First-principles data

Formula	Symmetry	Case	Theory	Remark	Calculated Kane energy of the transition across the least direct gap [eV]
vacancy-ordered double perovskite Rb2HfBr6	-	gap: HSE06, wavelength: 589, thickness: 500	r2SCAN+rVV10	-	0.00
Cs2LaIO6	Fm-3m	gap: HSE06, wavelength: 589, thickness: 500	r2SCAN+rVV10	-	0.00
KAcSn2O6	I-42m	gap: HSE06, wavelength: 589, thickness: 500	r2SCAN+rVV10	-	0.13
Y2CdSeS3	R-3m	gap: HSE06, wavelength: 589, thickness: 500	r2SCAN+D4	-	0.46
NaBaH3	I4/mcm	gap: HSE06, wavelength: 589, thickness: 500	r2SCAN	-	0.00
K2Cr4O13	C2	gap: HSE06, wavelength: 589, thickness: 500	r2SCAN	-	0.01
GaSeBr	Pnma	gap: HSE06, wavelength: 589, thickness: 500	r2SCAN+rVV10	-	2.28
2H-WS2	P63/mmc	gap: HSE06, wavelength: 589, thickness: 500	r2SCAN+D4	-	4.00
RbNaZn2P2	P-3m1	gap: HSE06, wavelength: 589, thickness: 500	r2SCAN	-	5.58
LiCaP	Pnma	gap: HSE06, wavelength: 589, thickness: 500	r2SCAN	-	0.00
Na2MgIn2S5	R3m	gap: HSE06, wavelength: 589, thickness: 500	r2SCAN+rVV10	-	0.00
RbBe2PS	I4mm	gap: G0W0, wavelength: 589, thickness: 500	r2SCAN	-	0.30
vacancy-ordered double perovskite Rb2PtBr6	-	gap: HSE06, wavelength: 589, thickness: 500	r2SCAN+rVV10	-	0.00
NaLuS2	R-3m	gap: HSE06, wavelength: 589, thickness: 500	r2SCAN	-	3.01
KTl2BSe3	P21/m	gap: HSE06, wavelength: 589, thickness: 500	r2SCAN	-	0.02
Ca5SnBr6	C2/m	gap: HSE06, wavelength: 589, thickness: 500	r2SCAN+rVV10	-	0.47
Ba2IrH5	P4/nmm	gap: HSE06, wavelength: 589, thickness: 500	r2SCAN	-	0.17
tetragonal BiOI	P4/nmm	gap: HSE06, wavelength: 589, thickness: 500	r2SCAN+rVV10	-	0.00
Ti2N2BrCl	Pmmn	gap: HSE06, wavelength: 589, thickness: 500	r2SCAN+D3	-	0.00
FeO	C2/c	gap: HSE06, wavelength: 589, thickness: 500	r2SCAN+U	-	0.00
Rb2SnO2	P212121	gap: G0W0, wavelength: 589, thickness: 500	r2SCAN	-	1.37
LiPbF3	P63	gap: HSE06, wavelength: 589, thickness: 500	r2SCAN+rVV10	-	3.98
Li3AuS2	P42/mcm	gap: HSE06, wavelength: 1550, thickness: 500	r2SCAN	-	0.49
ThTeI2	C2/m	gap: HSE06, wavelength: 589, thickness: 500	r2SCAN+D4	-	0.01
PrLuO3	Cmcm	gap: HSE06, wavelength: 589, thickness: 500	PBE	4f levels left out	0.02
vacancy-ordered double perovskite Rb2SnCl6	Fm-3m	gap: HSE06, wavelength: 589, thickness: 500	r2SCAN	-	0.00
CsKP3	Fmmm	gap: HSE06, wavelength: 589, thickness: 500	r2SCAN	-	0.05
TiP2O6	R-3	gap: G0W0, wavelength: 589, thickness: 500	r2SCAN+rVV10	-	0.51